## CoNi2Cu2Al5 [#99]
r²SCAN results
lattice constant a: 2.914 Å
lattice constant c: 14.29 Å
density: 5.998 g/cm³
mean distance to the nearest neighbour: 2.489 Å
shortest distance between two atoms: 2.445 Å

## Ca2TiO4 [#70]
r²SCAN results
lattice constant a: 6.375 Å
lattice constant b: 10.24 Å
lattice constant c: 12.30 Å

## Y2Pt6P [C2/m]
r²SCAN results
lattice constant a: 9.665 Å
lattice constant b: 5.590 Å
lattice constant c: 6.006 Å

## Fe5Co3B8 [#25], Mn incorporated on the Fe sublattice (site 2 of 5), x_Mn = 10%
GGA-PBEsol results
lattice constant a: 2.833 Å
lattice constant b: 2.981 Å
lattice constant c: 14.56 Å
mean distance from the doped site to its 7 nearest neighbours: 2.140 Å
change in volume per atom: 0.392 %

## Mg2GeO4 [Fd-3m], B substituting for Ge, 1 in 8
r²SCAN results
lattice constant a: 8.198 Å
mean distance from the doped site to its 4 nearest neighbours: 1.533 Å
change in volume per atom: -1.803 %

## CsAgF3 [I4/mcm], O substituting for F (5-fold site), 16.7% O
r²SCAN results
remark: doubtful
lattice constant a: 6.181 Å
lattice constant c: 9.166 Å

## ScSiTe3 [#162]
HSE06+D3 results
lattice constant a: 6.995 Å
lattice constant c: 7.305 Å
density: 4.890 g/cm³
mean distance to the nearest neighbour: 2.551 Å
mean spacing of the layers: 7.304 Å

## B2 PdAl, Zr incorporated on the Pd sublattice, site fraction 1/16
r²SCAN results
lattice constant a: 3.075 Å
mean distance from the doped site to its 8 nearest neighbours: 2.766 Å
change in volume per atom: 2.356 %

## IrAl3 [#194], Sb incorporated on the Ir sublattice, x_Sb = 5.56%
GGA-PBEsol results
lattice constant a: 4.275 Å
lattice constant c: 7.827 Å
mean distance from the doped site to its 11 nearest neighbours: 2.912 Å
change in volume per atom: 1.536 %

## ThIrSi3 [#107], Ga incorporated on the Si sublattice (5-fold site), 3.7% Ga-doped, at a (001) biaxial strain of -2% (ordered structure's axes)
GGA-PBEsol results
lattice constant a: 4.152 Å
lattice constant c: 9.867 Å
mean distance from the doped site to its 5 nearest neighbours: 2.556 Å
change in volume per atom: 0.282 %

## Co4NiSi10 [I4/mmm], Mn substituting for Co (site 1 of 2), 12.5% Mn
GGA-PBEsol results
lattice constant a: 3.765 Å
lattice constant c: 26.73 Å
mean distance from the doped site to its 8 nearest neighbours: 2.314 Å
change in volume per atom: 0.662 %

## Li5CuO4 [#12]
HSE results
lattice constant a: 4.612 Å
lattice constant b: 9.163 Å
lattice constant c: 4.597 Å
density: 2.871 g/cm³
mean distance to the nearest neighbour: 1.888 Å
mean distance from Cu to its 4 nearest neighbours: 1.846 Å

## L21 TiCu2Al, Nb incorporated on the Ti sublattice, site fraction 1/8
r²SCAN results
lattice constant a: 5.992 Å
mean distance from the doped site to its 8 nearest neighbours: 2.642 Å
change in volume per atom: 0.543 %

## Mo5Si3 [C2/c], Zr substituting for Mo (6-fold site), 1 in 20
r²SCAN results
lattice constant a: 10.86 Å
lattice constant b: 9.671 Å
lattice constant c: 4.926 Å
mean distance from the doped site to its 6 nearest neighbours: 2.613 Å
change in volume per atom: 1.305 %

## YPd3AuB [#191]
r²SCAN results
lattice constant a: 5.456 Å
lattice constant c: 7.592 Å

## Ta5CN4 [#187], B incorporated on the N sublattice (site 2 of 2), site fraction 1/16
r²SCAN results
lattice constant a: 2.969 Å
lattice constant c: 14.38 Å
mean distance from the doped site to its 6 nearest neighbours: 2.238 Å
change in volume per atom: 0.787 %

## 2H delafossite YCuO2, Ir incorporated on the Cu sublattice, x_Ir = 25%
r²SCAN results
lattice constant a: 3.514 Å
lattice constant c: 11.48 Å
mean distance from the doped site to its 2 nearest neighbours: 1.966 Å
change in volume per atom: 0.237 %

## MgZr4Zn [#123], Hf incorporated on the Zr sublattice (next to 4 Mg and 8 Zr), site fraction 1/16
GGA-PBEsol results
lattice constant a: 3.024 Å
lattice constant c: 13.64 Å
mean distance from the doped site to its 12 nearest neighbours: 3.149 Å
change in volume per atom: -0.066 %

## CaV2O5 [Pmmn], Sc substituting for V, 1 in 8
r²SCAN results
lattice constant a: 3.584 Å
lattice constant b: 11.40 Å
lattice constant c: 4.943 Å
mean distance from the doped site to its nearest neighbour: 1.853 Å
change in volume per atom: 1.455 %

## CoIn6Bi2 [P-62m]
r²SCAN results
lattice constant a: 7.938 Å
lattice constant c: 4.209 Å
density: 8.429 g/cm³
mean distance to the nearest neighbour: 2.833 Å
shortest distance between two atoms: 2.722 Å

## Ga2AlAs2Sb [#44]
HSE results
lattice constant a: 4.130 Å
lattice constant b: 12.38 Å
lattice constant c: 5.841 Å
density: 4.871 g/cm³
mean distance to the nearest neighbour: 2.492 Å
mean distance from Al to its 4 nearest neighbours: 2.545 Å

## Ca2Pt3ZnSi4 [#21]
r²SCAN results
lattice constant a: 5.864 Å
lattice constant b: 5.881 Å
lattice constant c: 10.10 Å

## β-cristobalite SiO2 [I-42d], Fe substituting for Si, 1 in 8
HSE results
lattice constant a: 5.087 Å
lattice constant c: 7.175 Å
mean distance from the doped site to its 4 nearest neighbours: 1.753 Å
change in volume per atom: 0.676 %

## Mg2Sc3GaO8 [#8]
r²SCAN results
lattice constant a: 17.05 Å
lattice constant b: 3.336 Å
lattice constant c: 5.781 Å